Cr$_{B}$ in c-BN (charge -1, spin 2, about Cs symmetry, nucleus: N with 3 B at 1.49 to 1.51 Å and 1 Cr at 1.86 Å, 1.86 Å from the atom with the most spin, mean of 2 alike) was studied in r²SCAN on HSE06 geometries (remark: in a test radical the isotropic part was over 25% off the all-electron value), where its isotropic hyperfine parameter A$_{iso}$ of ¹⁴N equals -1.26 MHz and its ¹⁴N anisotropic hyperfine constant b (A∥ = a + 2b) equals 0.70 MHz.
Within PBEsol on HSE06 geometries, Pd on Al's site in wurtzite AlN (P63mc) (charge 0, spin 3/2, about C3v symmetry, nucleus: N with 4 Al at 1.89 to 1.91 Å, 3.07 Å from the atom with the most spin) is found to have an isotropic hyperfine parameter A$_{iso}$ of ¹⁴N of 1.56 MHz, a ¹⁴N anisotropic hyperfine constant b (A∥ = a + 2b) of 0.43 MHz, an e²Qq/h (¹⁴N) of 0.08 MHz and a Voronoi atomic spin population ρ of 0.030 electrons.
Within r²SCAN on HSE06 geometries, the (V$_{Ga}$ + Sc$_{Ga}$) complex in hexagonal GaN (charge 0, spin 3/2, about Cs symmetry, nucleus: N with 3 Ga at 1.92 to 1.94 Å, with the most spin, mean of 2 alike) (remark: in a test radical the isotropic part was over 25% off the all-electron value) is found to have an isotropic hyperfine parameter A$_{iso}$ of ¹⁴N of 19.7 MHz and a ¹⁴N anisotropic hyperfine constant b (A∥ = a + 2b) of 11.9 MHz.